{"compound": "otherwise clean GaAs(001)-c(4×4)α", "system": "reaction CH3* → CH3(g) (desorption of a radical) at a surface Ga atom, a neighbouring As bears nothing, the dimer is the middle one of its block, 1.28 nm² cell", "method": "RPBE//r2SCAN+rVV10", "remark": "not checked against measurements", "E_des [eV]": 1.64}
{"compound": "otherwise H-covered 4H-SiC(000-1)", "system": "reaction CH3* → CH3(g) (desorption of a radical) at a surface C atom, a neighbouring C bears H, 0.98 nm² cell", "method": "HSE06-D3(BJ)//r2SCAN+rVV10", "remark": "not checked against measurements", "E_des [eV]": 3.88}
{"compound": "otherwise H-terminated 4H-SiC(0001) with bilayer steps", "system": "reaction Cl* → Cl(g) (desorption of a radical) at a surface C atom at a step's edge, adjacent C-H group, surface supercell of 2.62 nm²", "method": "HSE06-D3(BJ)//r2SCAN+rVV10", "remark": "not checked against measurements", "E_des [eV]": 3.31}
{"compound": "AlN (0001) face covered with adsorbed hydrogen", "system": "reaction H* → H(g) (desorption of a radical) at a surface Al atom, H-covered to 0.75 monolayer, 1.00 nm² periodic surface cell", "method": "rev-vdW-DF2//r2SCAN+rVV10", "remark": "not checked against measurements", "E_des [eV]": 3.78}